## LaCu2Si2 (I4/mmm)
r²SCAN+rVV10 results
ρ: 6.34 g cm⁻³
formation energy ΔEcp relative to the most competing phases: -60 meV atom⁻¹
atomization energy per atom: 5.05 eV per atom
N(EF): 0.28 per eV per atom

## Na5Li2Hg (P4/mmm)
r2SCAN results
magnetic moment per atom: 0.0 Bohr magnetons per atom

## Ru2VGa (Cmcm)
PBE results
magnetic moment per atom: 0.0 Bohr magnetons per atom

## Fe2TiSi (P4/mmm)
r2SCAN results
atomic volume: 11 Å³ per atom

## RbBaIrH6 (P4/nmm)
r2SCAN results
atomic volume: 16 Å³ per atom

## BaMo6S8 (R-3), wavelength: 633, thickness: 10
PBEsol results
lowest of the three principal plasma energies: 1.66 eV
ωp,mid/ωp,max (principal values): 1
power reflection coefficient at 633 nm: 43 %
plasmonic figure of merit −ε′/ε″ at 633 nm: 0.00
lightness L*: 70
CIELAB red–green component: 3

## TlBiS2 (R-3m)
r2SCAN results
conduction-band density of states effective mass: 0.22 m0
minimum directional electron effective mass: 0.19 m0
m*e along the heaviest axis: 0.31 m0
splitting between the lowest and next conduction bands at the conduction band minimum: 1.51 eV
hole DOS mass: 0.27 m0
hole effective mass in the lightest direction: 0.25 m0

## LiSr2Mg3 (P6_3/mmc)
r2SCAN results
ρ: 2.24 g cm⁻³
formation energy ΔEcp relative to the most competing phases: 7 meV atom⁻¹
atomization energy per atom: 1.79 eV per atom
N(EF): 0.70 per eV per atom

## KSnSeCl (Pmn2_1)
r²SCAN+rVV10 results
remark: or more
m*e along the heaviest axis: 50 m0
hole effective mass in the heaviest direction: 50 m0

## CaY2Te3 (Immm)
PBEsol results
magnetic moment per atom: 0.0 Bohr magnetons per atom

## RbLuF4 (Pnma)
r2SCAN results
formation energy: -3.9 eV per atom

## Ti3Fe4Si (P4/mmm)
r2SCAN results
ρ: 6.84 g cm⁻³
formation energy ΔEcp relative to the most competing phases: 83 meV atom⁻¹
atomization energy per atom: 5.01 eV per atom
N(EF): 0.05 per eV per atom

## Ac2TiO5 (Pnma)
r2SCAN results
formation energy: -3.6 eV per atom

## SrHgPb (P6_3/mmc)
r2SCAN results
formation energy: -0.5 eV per atom

## SrCdZnP2 (P2_1/m)
r2SCAN results
formation energy: -0.8 eV per atom

## FeN (F-43m)
r2SCAN results
conduction-band density of states effective mass: 0.94 m0
minimum directional electron effective mass: 0.97 m0
m*e along the heaviest axis: 0.97 m0
splitting between the lowest and next conduction bands at the conduction band minimum: 0.92 eV
hole DOS mass: 1.68 m0
hole effective mass in the lightest direction: 0.68 m0